Simulation summary

The Sn 3d core level of L12 Ni3Sn in Pm-3m (reference: white tin, in space group 141) was studied in r2SCAN, where its binding energy relative to the Fermi level equals 484.77 eV, its core-electron binding energy shift (ΔCEBE) equals -0.13 eV, its ΔBE (initial-state contribution) equals -0.38 eV and its relaxation contribution to the binding energy shift equals 0.25 eV. Within r2SCAN, the Ru 3d core level of SrCaRu2Si4 in Pm (reference: ruthenium, in space group 194) is found to have a binding energy relative to the Fermi level of 279.32 eV, a core-electron binding energy shift (ΔCEBE) of -0.68 eV, a ΔBE (initial-state contribution) of -0.94 eV and a relaxation contribution to the binding energy shift of 0.26 eV. Within r2SCAN, the Ru 3d core level of Ag3RuSc10 in P6_3/mmc, No. 194 (reference: ruthenium, in space group 194) is found to have a binding energy relative to the Fermi level of 279.17 eV, a core-electron binding energy shift (ΔCEBE) of -0.83 eV, a ΔBE (initial-state contribution) of -1.13 eV and a relaxation contribution to the binding energy shift of 0.30 eV. Within r2SCAN, the Pd 3d core level of Fe2P-type Pd2Ge (reference: palladium, in space group 225) is found to have a binding energy relative to the Fermi level of 336.40 eV, a core-electron binding energy shift (ΔCEBE) of 1.32 eV, a ΔBE (initial-state contribution) of 0.62 eV and a relaxation contribution to the binding energy shift of 0.70 eV. The Ti 2p core level of Ti8C5 in R-3m, No. 166 (reference: titanium, in space group 194) was studied in r2SCAN, where its binding energy relative to the Fermi level equals 453.89 eV, its core-electron binding energy shift (ΔCEBE) equals 0.09 eV, its ΔBE (initial-state contribution) equals -0.19 eV and its relaxation contribution to the binding energy shift equals 0.27 eV. The B 1s core level of tetragonal diiron boride (reference: ZrB2, in space group 191) was studied in r2SCAN, where its binding energy relative to the Fermi level equals 188.04 eV, its core-electron binding energy shift (ΔCEBE) equals 0.14 eV, its ΔBE (initial-state contribution) equals 0.45 eV and its relaxation contribution to the binding energy shift equals -0.31 eV. The Cu 2p core level of L12 AlCu3 (reference: copper, in space group 225) was studied in r2SCAN, where its binding energy relative to the Fermi level equals 933.31 eV, its core-electron binding energy shift (ΔCEBE) equals 0.61 eV, its ΔBE (initial-state contribution) equals 0.66 eV and its relaxation contribution to the binding energy shift equals -0.05 eV. Within r2SCAN, the C 1s core level of orthorhombic ditungsten carbide (reference: graphite, in space group 194) is found to have a binding energy relative to the Fermi level of 283.66 eV, a core-electron binding energy shift (ΔCEBE) of -0.74 eV, a ΔBE (initial-state contribution) of 0.33 eV and a relaxation contribution to the binding energy shift of -1.06 eV. The S 2p core level of luzonite (Cu3AsS4) (reference: 2H-TaS2, in space group 194) was studied in r2SCAN, where its binding energy relative to the Fermi level equals 162.25 eV, its core-electron binding energy shift (ΔCEBE) equals 1.44 eV, its ΔBE (initial-state contribution) equals 1.45 eV and its relaxation contribution to the binding energy shift equals -0.01 eV. Within r2SCAN, the Si 2p core level of C40 tantalum disilicide in P6_422, No. 181 (reference: silicon, in space group 227) is found to have a binding energy relative to the Fermi level of 99.22 eV, a core-electron binding energy shift (ΔCEBE) of 0.43 eV, a ΔBE (initial-state contribution) of 0.75 eV and a relaxation contribution to the binding energy shift of -0.31 eV. The Pd 3d core level of FeSi-type AlPd (reference: palladium, in space group 225) was studied in r2SCAN, where its binding energy relative to the Fermi level equals 336.91 eV, its core-electron binding energy shift (ΔCEBE) equals 1.83 eV, its ΔBE (initial-state contribution) equals 1.08 eV and its relaxation contribution to the binding energy shift equals 0.75 eV. The Hg 4f core level of Cu2HgSnS4 in I-42m (reference: mercury, in space group 166) was studied in r2SCAN, where its binding energy relative to the Fermi level equals 100.03 eV, its core-electron binding energy shift (ΔCEBE) equals 0.13 eV, its ΔBE (initial-state contribution) equals -0.17 eV and its relaxation contribution to the binding energy shift equals 0.31 eV. Within r2SCAN, the Pt 4f core level of L12 PtNi3 in Pm-3m, No. 221 (reference: platinum, in space group 225) is found to have a binding energy relative to the Fermi level of 71.67 eV, a core-electron binding energy shift (ΔCEBE) of 0.60 eV, a ΔBE (initial-state contribution) of 0.19 eV and a relaxation contribution to the binding energy shift of 0.41 eV. The Ca 2p core level of CaIrO3 in Cmcm (reference: calcium, in space group 225) was studied in r2SCAN, where its binding energy relative to the Fermi level equals 344.94 eV, its core-electron binding energy shift (ΔCEBE) equals -1.26 eV, its ΔBE (initial-state contribution) equals -3.00 eV and its relaxation contribution to the binding energy shift equals 1.74 eV. The Rh 3d core level of RhLa4 in Pm, No. 6 (reference: rhodium, in space group 225) was studied in r2SCAN, where its binding energy relative to the Fermi level equals 307.03 eV, its core-electron binding energy shift (ΔCEBE) equals -0.17 eV, its ΔBE (initial-state contribution) equals -0.58 eV and its relaxation contribution to the binding energy shift equals 0.41 eV. Within r2SCAN, the Nb 3d core level of AlNb2C MAX phase in P6_3/mmc, No. 194 (reference: niobium, in space group 229) is found to have a binding energy relative to the Fermi level of 203.37 eV, a core-electron binding energy shift (ΔCEBE) of 1.07 eV, a ΔBE (initial-state contribution) of 1.00 eV and a relaxation contribution to the binding energy shift of 0.08 eV.